Simulation summary

With r2SCAN, we obtain for a random solid solution of Hf$_{0.875}$Mo$_{0.125}$O$_{2}$ (space group P2$_{1}$/c, monoclinic) a mean magnitude of m$_{s}$(Mo) inside atomic spheres of 1.06 μB.
With r2SCAN, we obtain for a random solid solution of Ta$_{0.5}$Mn$_{0.5}$B$_{2}$ (space group P6/mmm, hexagonal) a mean magnitude of m$_{s}$(Mn) inside atomic spheres of 3.29 μB.
With r²SCAN+U, we obtain for a random solid solution of V$_{0.75}$Ir$_{0.25}$O$_{2}$ (space group Pmma, orthorhombic) (remark: The cell didn't keep the structure that is given, since the atoms of one kind of site moved 0.10 Å together, so its values are those of a distorted form) a mean magnitude of m$_{s}$(Ir) inside atomic spheres of 0.14 μB, a mean magnitude of m$_{s}$(V) inside atomic spheres of 0.87 μB and a mean magnitude of m$_{s}$(O) inside atomic spheres of 0.05 μB.
Calculations on a random solid solution of Gd$_{0.125}$Bi$_{0.875}$VO$_{4}$ (space group I4$_{1}$/amd, tetragonal) with r2SCAN yield a mean magnitude of m$_{s}$(Gd) inside atomic spheres of 6.88 μB.